{"formula": "aqueous cleavage of the Ge-Ge bond of Ge(OGeH3)2(GeH3)-GeH3 (a cluster model of germanium under its native oxide) by HF", "case": "associative pathway, 3 additional explicit waters, etchant concentration 1 mol/L", "xc": "ωB97M-V/C-PCM//B3LYP-D4", "remark": "this method missed its lab check; the change with temperature is unreliable; rough, as its top isn't a saddle; ωB97M-V's barriers for Ge and SiGe are far above those from measured etch rates", "log10 of the pseudo-first-order Eyring rate constant per bond in s⁻¹ at 80 °C and 1 mol/L etchant": -10.5}
{"formula": "hydrolysis of the Si-H bond of SiH(GeH3)2-H (a cluster model of SiGe) by water assisted by NH3 in aqueous solution", "case": "associative pathway, 3 additional explicit waters, etchant concentration 1 mol/L", "xc": "PBE0-D3(BJ)/SMD//B3LYP-D4", "remark": "this method missed its lab check; the change with temperature is unreliable; rough, as its top isn't a saddle", "log10 of the pseudo-first-order Eyring rate constant per bond in s⁻¹ at 80 °C and 1 mol/L etchant": -3.0}
{"formula": "aqueous Sc(OH)2(H2O)-NHSc(OH)2(H2O) + HCl reaction (Sc–N cleavage, ScN cluster model)", "case": "explicit solvation by 3 extra waters, 1 molar etchant in preassociated form, bond from metal to entering group formed first", "xc": "ωB97M-V/C-PCM//B3LYP-D4", "remark": "this method missed its lab check; the change with temperature is unreliable; the metal has fewer neighbors than in many solids, so may react far more easily than its film; the metal may hold too few waters; ωB97M-V's barriers on metals are below measured ones; forms with a further bridge, which can be much lower, were left out", "log10 of the pseudo-first-order Eyring rate constant per bond in s⁻¹ at 80 °C and 1 mol/L preassociated etchant": 1.2}
{"formula": "aqueous Al(OH)2(H2O)-NHAl(OH)2(H2O) + HCl reaction (Al–N cleavage, AlN cluster model)", "case": "with 3 extra waters treated explicitly, 1 mol L⁻¹ preassembled etchant, direct pathway involving no adduct", "xc": "ωB97M-V/C-PCM//B3LYP-D4", "remark": "this method missed its lab check; the change with temperature is unreliable; the metal has fewer neighbors than in many solids, so may react far more easily than its film; the metal may hold too few waters; ωB97M-V's barriers on metals are below measured ones; forms with a further bridge, which can be much lower, were left out", "log10 of the pseudo-first-order Eyring rate constant per bond in s⁻¹ at 80 °C and 1 mol/L preassociated etchant": 4.8}
{"formula": "the aqueous cleavage of the Si-O bond of Si(CH2CH2CF3)(OH)2-OSiH3 (a cluster model of a low-k film or a silane's monolayer) by OH⁻", "case": "3 further explicit waters, etchant at 1 mol/L, associative path", "xc": "PBE0-D3(BJ)/SMD//B3LYP-D4", "remark": "this method missed its lab check; the change with temperature is unreliable", "log10 of the pseudo-first-order Eyring rate constant per bond in s⁻¹ at 80 °C and 1 mol/L etchant": 3.5}
{"formula": "Si(GeH3)3-GeH3 + HF2⁻ + NH4⁺ reaction (aqueous, Si-Ge cleavage, SiGe cluster model)", "case": "with 3 extra waters treated explicitly, 1 mol L⁻¹ preassembled etchant, direct pathway involving no adduct", "xc": "PBE0-D3(BJ)/SMD//B3LYP-D4", "remark": "this method missed its lab check; the change with temperature is unreliable; ωB97M-V's barriers for Ge and SiGe are far above those from measured etch rates", "log10 of the pseudo-first-order Eyring rate constant per bond in s⁻¹ at 80 °C and 1 mol/L preassociated etchant": -6.5}
{"formula": "tin-oxo resist model compound Sn(CH3)(OH)2-OSn(OH)2CH3 undergoing Sn–O cleavage by HBr in aqueous medium", "case": "explicit solvation by 3 extra waters, 1 molar etchant in preassociated form, bond from metal to entering group formed first", "xc": "PBE0-D3(BJ)/SMD//B3LYP-D4", "remark": "this method missed its lab check; the change with temperature is unreliable; the metal has fewer neighbors than in many solids, so may react far more easily than its film; the metal may hold too few waters; ωB97M-V's barriers on metals are below measured ones; forms with a further bridge, which can be much lower, were left out", "log10 of the pseudo-first-order Eyring rate constant per bond in s⁻¹ at 80 °C and 1 mol/L preassociated etchant": 9.0}
{"formula": "oxidation by aqueous ClO⁻ of the Si-Si bond at a (100)-like SiH(OH)-Si edge site of the H-terminated Si10 cage model of silicon", "case": "stepwise oxidative pathway, 1 M etchant, 3 added explicit waters", "xc": "LC-ωPBE-D3(BJ)/SMD//B3LYP-D4", "remark": "this method missed its lab check; the change with temperature is unreliable; only the oxidant's O transfer was searched, and its Cl transfer may be much faster", "log10 of the pseudo-first-order Eyring rate constant per bond in s⁻¹ at 80 °C and 1 mol/L etchant": 2.5}
{"formula": "aqueous cleavage of the Si-As bond of SiF3-AsH2 (a cluster model of arsenic-doped silicon) by F⁻", "case": "associative pathway, 3 additional explicit waters, etchant concentration 1 mol/L", "xc": "ωB97M-V/C-PCM//B3LYP-D4", "remark": "this method missed its lab check; the change with temperature is unreliable", "log10 of the pseudo-first-order Eyring rate constant per bond in s⁻¹ at 80 °C and 1 mol/L etchant": 4.8}
{"formula": "the aqueous cleavage of the Si-C bond of SiF3-C6H5 (a cluster model of a low-k film, as made or after a plasma) by F⁻", "case": "3 further explicit waters, etchant at 1 mol/L, associative path", "xc": "ωB97M-V/C-PCM//B3LYP-D4", "remark": "this method missed its lab check; the change with temperature is unreliable", "log10 of the pseudo-first-order Eyring rate constant per bond in s⁻¹ at 80 °C and 1 mol/L etchant": -3.9}
{"formula": "aqueous cleavage of the Si-Ge bond of Si(OH)2-Ge on an edge of a ten-atom cage cut from silicon and capped with H, as on a (100) face, with Si elsewhere (a cluster model of SiGe) by F⁻", "case": "associative pathway, 3 additional explicit waters, etchant concentration 1 mol/L", "xc": "ωB97M-V/C-PCM//B3LYP-D4", "remark": "this method missed its lab check; the change with temperature is unreliable; ωB97M-V's barriers for Ge and SiGe are far above those from measured etch rates", "log10 of the pseudo-first-order Eyring rate constant per bond in s⁻¹ at 80 °C and 1 mol/L etchant": 7.0}
{"formula": "aqueous cleavage of the Si-O bond of Si(OH)2-O in the ring Si(OH)2O(SiH2O)4 (a cluster model of SiO2) by HF with H3PO4", "case": "3 more waters included explicitly, 1 mol dm⁻³ etchant with its components already associated, proceeds associatively", "xc": "PBE0-D3(BJ)/SMD//B3LYP-D4", "remark": "this method missed its lab check; the change with temperature is unreliable", "log10 of the pseudo-first-order Eyring rate constant per bond in s⁻¹ at 80 °C and 1 mol/L preassociated etchant": 4.2, "log10 of the pseudo-first-order Eyring rate constant per bond in s⁻¹ at 160 °C and 1 mol/L preassociated etchant": 3.8}